First-principles data

According to PBEsol, Mo2W3TaN6 (P3m1, no. 156) has a length of lattice vector a of 2.940 Å and a c lattice constant of 18.82 Å. According to r²SCAN, Nb incorporated on the Ni sublattice in L12 Ni3Ge (1 in 24) has a substitution energy of 0.84 eV. According to r²SCAN, Te substituting for Sb in Ga4NP2Sb (Pmm2) (1 in 4) has a substitution energy of -0.29 eV. According to r2SCAN+SOC, Ag2Au5(001) surface (C2/c, no. 15) (11.2 Å film) has a vacuum work function of 4.74 eV. According to PBEsol, TeSe2O6 (P21/c, no. 14) has a mh* (harmonic average over directions) of 0.473 mₑ and a median of the optical transition energies of 5.233 eV. According to B3LYP, Al2HgSeTe3 (P1, no. 1) has a computed maximum gap around the Fermi energy of 2.187 eV and a computed ε(lowest unoccupied) − ε(highest occupied) of 2.187 eV. At the PBEsol level, YGe3(110) surface (Cmcm, no. 63) (7.8 Å film) shows a surface energy γ of 1.24 J m⁻². According to PET-MAD-S 1.6 (machine-learned potential), a neutral Ti antisite on the Ga site in GaPdRhTi (I-4m2, no. 119) (32-atom cell, from the pure elements) has an E_form of 0.88 eV. According to PET-OMat-S (machine-learned potential), Fe4Ti3ZrH4 (Fmm2, no. 42) has a GH of 62.81 GPa, a Young's modulus (Voigt–Reuss–Hill average) of 166.0 GPa, a highest Γ-point phonon frequency of the simulation cell of 1253 1/cm, an energy relative to the composition-weighted average of TiFeH and ZrFeH in their Pmma forms of 18.09 meV atom⁻¹, a Poisson's ratio νH in the Hill approximation of 0.322 and a longitudinal sound speed in the polycrystalline material of 6.092 km/s. According to PET-OMAD-S (machine-learned potential), Sr4SeTe3 (Cmmm, no. 65) has a GH of 22.31 GPa, a Young's modulus (Voigt–Reuss–Hill average) of 56.03 GPa, a highest Γ-point phonon frequency of the simulation cell of 157.4 1/cm, a Poisson's ratio νH in the Hill approximation of 0.256, a longitudinal sound speed in the polycrystalline material of 3.722 km/s and a vt (polycrystal) of 2.133 km/s. At the HSE06 level, TiGeO4(110) surface (C2/m, no. 12) (7.0 Å film) shows a surface energy γ of 0.59 J m⁻². At the MS-PBEl level, VNaCs2Cl6 (Fm-3m, no. 225) shows a D(E) averaged from about 0.4 eV below to about 0.4 eV above EF of 0.417 states/eV per atom, a spin polarisation near the Fermi level of 100 % and a largest local magnetic moment (spin contribution) of 1.954 Bohr magnetons. According to PBEsol, AuCsC2(110) surface (P4/mmm, no. 123) (10.0 Å film) has an IP of 4.51 eV. At the HSE06 level, a neutral Ga-site vacancy (5-fold site) in Ga2PtIrBa (P4/nmm, no. 129) (30-atom cell) shows a D(E) averaged from about 0.4 eV below to about 0.4 eV above EF of 0.404 states/eV per atom. According to PBEsol, a neutral Zr-site vacancy in Mn2ZrHf3 (P4/mmm, no. 123) (24-atom cell, from the pure elements) has an E_form of 2.22 eV. At the r²SCAN level, TiZrN (Pmn21, no. 31) shows a D(E) averaged from about 0.2 eV below to about 0.2 eV above EF of 0.456 states/eV per atom. According to r²SCAN, InAg2Y3 (P4/mmm, no. 123) has a volume of 24.8 A^3/atom. At the r²SCAN level, a neutral Sr antisite on the In site (next to 11 In and 1 Sr) in In8Sr (I4/mmm, no. 139) (27-atom cell) shows a D(E) averaged from about 0.4 eV below to about 0.4 eV above EF of 0.414 states/eV per atom. According to HISS, corundum-type V2O3(11-20) surface (7.2 Å film) has a net magnetic moment μ of 0.80 μB per atom. At the r2SCAN-L level, a neutral Pd antisite on the Cu site in CuPd5As (P4/mmm, no. 123) (28-atom cell, from the pure elements) (remark: doubtful: it includes the strain energy of another functional's geometry) shows an E_form of 0.23 eV. At the optB88-vdW level, AuSr2N(11-20) surface (R3m, no. 160) (7.6 Å film) shows a CBM depth below vacuum of 1.27 eV. At the PBEsol level, Ru5Zr4Sc (P4/mmm, no. 123) shows an elastic stiffness coefficient c33 of 347.4 GPa, an elastic stiffness coefficient c44 of 66.07 GPa, a Poisson's ratio νH in the Hill approximation of 0.305, a longitudinal sound speed in the polycrystalline material of 5.758 km/s, a vt (polycrystal) of 3.052 km/s and a Debye temperature derived from elastic moduli of 397.2 K. According to PBEsol, As incorporated on the Bi sublattice in Fe4Bi2O9 (Pbam, no. 55) (1 in 4) (remark: not the ground state; doubtful: the moment doesn't fit the electron count, so bands are partly filled on this k-mesh) has a D(E) averaged from about 0.4 eV below to about 0.4 eV above EF of 0.416 states/eV per atom, a spin polarisation near the Fermi level of -32.87 %, a net μ_spin per cell of 12.45 Bohr magnetons and a largest local magnetic moment (spin contribution) of 3.446 Bohr magnetons. According to PET-OMat-S (machine-learned potential), Bi2Sn2Ca (R-3m, no. 166) has a ΔEf of -0.26 eV per atom.